Compound & Space group & Case & Functional & Remark & Result \\
\hline
RbGaPo2 & I4/mcm & - & HSE06 hybrid DFT & - & calculated band gap 1.18 eV \\
Bi2Be2SiO7 & P-42_1m & - & r²SCAN+rVV10 & - & rigidity modulus 72 GPa; E 181 GPa \\
Nb6Hg2Ga2C3 & P-3m1 & - & r²SCAN+rVV10 & - & average surface energy of the equilibrium crystal shape 1.55 J/m2; dominant facet family's share of the equilibrium crystal shape (ECS) area 49 %; flatness of the equilibrium crystal shape 1.9; crystal elongation from the Wulff construction 1; Wulff crystal sphericity 0.81; E_f of a 5 nm nanoparticle -0.299 eV/atom \\
AgMgPS4 & I-4 & - & HSE06 hybrid DFT & - & calculated band gap 3.19 eV \\
Sr16Bi7PdPtSc7O48 & P1 & (110) facet & r2SCAN meta-GGA & may be polar & surface energy γ 1.30 J/m2 \\
TiTa11WSi3B14 & Pmmn & - & r2SCAN meta-GGA & - & ρ 12.37 g/cm^3; ΔE vs. competing phases 28 meV/atom; cohesive energy of the solid 7.48 eV/atom; density of states at the Fermi level 0.21 per eV per atom \\
Nb6Ni16Ge3As4 & R-3m & (11-23) facet, spin polarisation off & r2SCAN meta-GGA & - & surface energy γ 2.00 J/m2 \\
HfGe2 & Pmmn & He interstitial & r2SCAN meta-GGA & - & single-atom helium binding energy in the host -2.35 eV; effective volume of one added helium atom 7.0 Å3; Δμ_tot of the cell upon incorporation of a single He atom 0.00 μB \\